First-principles data

cubic RhTiLiSi [F-43m] by rSCAN => conduction-band effective mass 0.72 m_e
Zn4HgSTe4 [R3m] by r²SCAN+D4 (remark: doubtful: the gap is so narrow that the bands may be inverted) => conduction-band effective mass 0.09 m_e